freestanding (001)-oriented ZrO2 thin film 5 cation layers thick, cut from the ferroelectric orthorhombic Pca2_1 phase, polar axis along c, clean surfaces, labeled by the as-cut polarization; PBEsol on r2SCAN+rVV10 geometries (remark: not checked against measurements); energy of the parent bulk crystal relative to the bulk monoclinic (P21/c) phase 52.3 meV per cation
freestanding (001)-oriented Hf0.5Zr0.5O2 thin film 6 cation layers thick, cut from the ferroelectric orthorhombic Pca2_1 phase, polar axis c, Hf and Zr in alternate planes, with 1 × (O added as a peroxide) on each face per 26 Å² cell, faces named by its polarization as cut; r2SCAN on r2SCAN+rVV10 geometries (remark: not checked against measurements); energy of the parent bulk crystal relative to the bulk monoclinic (P21/c) phase 55.3 meV per cation
free-standing HfO2 slab (parent phase: tetragonal P42/nmc, orientation: (101), cation layers: 5), Miller indices referred to a 3.6 × 3.6 × 5.2 Å cell, 4 H2O adsorbed per 45 Å² surface cell on each side; r2SCAN+rVV10 (remark: not checked against measurements); energy of the parent bulk crystal relative to the bulk monoclinic (P21/c) phase 127.8 meV per cation